formula; space group; functional; theoretical Eg (direct) [eV]
Na2ZnGeSe4; I-4; r2SCAN+rVV10; 2.16
orthorhombic KH2AsO4; Fdd2; HSE06; 6.14